SevenNet-l3i5 (machine-learned potential) predicts that the tetragonal SnGeO4 (100) surface [P-421m, tetragonal] (4.6 Å slab) has a surface energy γ of 0.6 J m⁻².

rev-vdW-DF2 gives the tetragonal SnSiC2 (110) surface [I-42d, tetragonal] (8.4 Å slab) (remark: doubtful: it includes the strain energy of another functional's geometry) a surface energy γ of 2.6 J m⁻².

SevenNet-l3i5 (machine-learned potential) predicts that the tetragonal hafnium titanate (100) surface [P-421m, tetragonal] (9.5 Å slab) has a surface energy γ of 0.9 J m⁻².

DFT-PBE gives the (110) surface of VPdNi [Imm2] (4.3 Å film) a surface energy γ of 1.8 J m⁻².

MEAM (force field) predicts that the (10-11) surface of hcp Rh [P63/mmc] (4.2 Å film) has a surface energy γ of 2.7 J m⁻².

PET-OMAD-S (machine-learned potential) predicts that the orthorhombic Hf4NbC3N2 (010) surface [Imm2, orthorhombic] (4.5 Å slab) has a surface energy γ of 1.7 J m⁻².

PET-OMat-S (machine-learned potential) gives the tetragonal Fe3Co2 (001) surface [I4/mmm, tetragonal] (21.1 Å slab) a surface energy γ of 2.7 J m⁻².

DFT-PBEsol predicts that the (11-20) surface of CrFeTe2 [P-3m1] (4.0 Å film) has a surface energy γ of 0.6 J m⁻².

DFT-PBEsol gives the hexagonal La2SSe2 (11-20) surface [P-6m2, hexagonal] (4.6 Å slab) (remark: doubtful: it includes the strain energy of another functional's geometry) a surface energy γ of 0.5 J m⁻².

revTPSS predicts that the rhombohedral Zn2STe (11-20) surface [R3m, rhombohedral] (6.1 Å slab) (remark: doubtful: it includes the strain energy of another functional's geometry) has a surface energy γ of 0.3 J m⁻².

In the lab, SiO2 (amorphous) shows a mean surface energy of 0.259 J/m² (296 K, heat of solution). rigid-ion Morse (force field) predicts that a (100)-oriented surface of low cristobalite (silica) (10.2 Å slab) has a surface energy γ of 2.2 J m⁻².

PET-OMat-S (machine-learned potential) gives the (11-20) surface of MgCd3Te4 [R3m] (6.9 Å film) a surface energy γ of 0.2 J m⁻².

DFT (LDA) gives the (110) surface of MoSi2-type Hf2Cu [I4/mmm] (8.8 Å film) a surface energy γ of 2.2 J m⁻².

PET-OMat-S (machine-learned potential) predicts that the monoclinic VMoNi4 (100) surface [C2/m, monoclinic] (4.2 Å slab) has a surface energy γ of 2.3 J m⁻².

In the lab, Pd (fcc, Fm-3m) shows a mean surface energy of 2.1 J/m². DFT (LDA) gives the palladium (111) surface (17.9 Å slab) (remark: doubtful: it includes the strain energy of another functional's geometry) a surface energy γ of 1.9 J m⁻².

DFT-PBEsol gives the B2 cesium chloride (110) surface (8.6 Å slab) a surface energy γ of 0.2 J m⁻².

MEAM (force field) gives the tetragonal CoNi2Al3 (110) surface [P4/mmm, tetragonal] (6.0 Å slab) a surface energy γ of 1.5 J m⁻².

SevenNet-0 (machine-learned potential) gives the rutile vanadium dioxide (001) surface [P42/mnm, tetragonal] (5.7 Å slab) a surface energy γ of 1.0 J m⁻².

EAM (force field) predicts that the monoclinic CuAl6 (100) surface [C2/m, monoclinic] (11.2 Å slab) has a surface energy γ of 0.9 J m⁻².

DFT-PBE gives the rhombohedral Hf2Zr2N3 (11-20) surface [R3m, rhombohedral] (4.8 Å slab) a surface energy γ of 2.2 J m⁻².

DFT (LDA) predicts that the rhombohedral AuAgAl (11-20) surface [R3m, rhombohedral] (5.9 Å slab) (remark: doubtful: it includes the strain energy of another functional's geometry) has a surface energy γ of 1.2 J m⁻².

DFT-r2SCAN gives the monoclinic RuPdGe2 (100) surface [P21, monoclinic] (9.7 Å slab) (remark: doubtful: it includes the strain energy of another functional's geometry) a surface energy γ of 0.9 J m⁻².

DFT-r2SCAN gives the scheelite-type thorium germanate (001) surface (14.3 Å slab) a surface energy γ of 1.1 J m⁻².

revPBE gives the C54 titanium disilicide (001) surface [Fddd, orthorhombic] (12.7 Å slab) (remark: doubtful: it includes the strain energy of another functional's geometry) a surface energy γ of 1.7 J m⁻².

DFT-PBEsol predicts that the rhombohedral lanthanum aluminate (11-20) surface [R-3c, rhombohedral] (5.4 Å slab) has a surface energy γ of 1.3 J m⁻².

DFT (LDA) gives the cubic Ru2FeSn (110) surface [Fm-3m, cubic] (8.7 Å slab) (remark: doubtful: it includes the strain energy of another functional's geometry) a surface energy γ of 2.2 J m⁻².

DFT-PBE gives the tetragonal WMo3 (110) surface [P4/mmm, tetragonal] (4.5 Å slab) a surface energy γ of 2.8 J m⁻².

PET-MAD-S 1.6 (machine-learned potential) gives the orthorhombic Hf3CN2 (010) surface [Immm, orthorhombic] (9.1 Å slab) a surface energy γ of 1.6 J m⁻².

Experimentally, Cu (phase not stated) has a mean surface energy of 1.72 J/m² (at the melting point). PET-OMAD-S (machine-learned potential) gives the dhcp copper (0001) surface (14.5 Å slab) a surface energy γ of 1.6 J m⁻².

PBEsol+D3(BJ) gives the orthorhombic Mg4ZnO5 (001) surface [Immm, orthorhombic] (7.4 Å slab) a surface energy γ of 3.1 J m⁻².

DFT-PBEsol gives the rock-salt scandium monoselenide (001) surface [Fm-3m, cubic] (10.9 Å slab) (remark: doubtful: it includes the strain energy of another functional's geometry) a surface energy γ of 0.5 J m⁻².

SCAN gives the trigonal GaBP2 (11-20) surface [P3m1, trigonal] (7.0 Å slab) (remark: doubtful: it includes the strain energy of another functional's geometry) a surface energy γ of 0.6 J m⁻².